Computed values

## Ca2NBr(11-20) surface (R-3m), t_film = 7.3 Å
r2SCAN results
surface energy σ: 0.89 J/m²

## V-W compound V2W (P63/mmc), (10-10) surface plane, t_film = 8.5 Å
PBEsol results
surface energy σ: 3.16 J/m²